Simulation summary

When a neutral Ba interstitial in BaPtPdIn2 (P4/nmm) (30-atom cell, from the pure elements) is calculated with DFT (PBEsol), the ΔEf is 1.97 eV.

We ran r²SCAN-L on lithium-site sodium in Li2MgIn (Fm-3m) (site fraction 1/16) and found that its density of states N(E) averaged over approximately EF ± 0.4 eV is 0.310 states/eV per atom.

We ran DFT-LDA on the (10-10) surface plane of Y3CoAl3Sn2 (P-62m) (12.4 Å thick film) and found that its density of states N(E) averaged over approximately EF ± 0.2 eV is 0.574 states/eV per atom.

When TaNi5 (C2/m) is calculated with EAM (force field), the mean atomic volume is 11.6 Å3/atom.

When the (110) surface plane of Cs2TcBr6 (Fm-3m) (3.7 Å thick film) is calculated with PET-OMat-S (machine-learned potential), the surface formation energy is 0.07 J/m^2.

We ran r²SCAN+rVV10 on a neutral silver vacancy (9-fold site) in Sc3Ag4Ge2 (P31m) (calculated in a cell of 27 atoms) and found that its density of states N(E) averaged over approximately EF ± 0.4 eV is 0.494 states/eV per atom.

When silver-site mercury in Ca2AgIn (Fm-3m) (site fraction 1/8) is calculated with PET-OMAD-S (machine-learned potential), the energy of substitution is -0.78 eV.

When hafnium-site niobium in HfS3 (P21/m) (site fraction 1/12) is calculated with optB88-vdW (remark: doubtful: it includes the strain energy of another functional's geometry), the energy of substitution is 1.87 eV.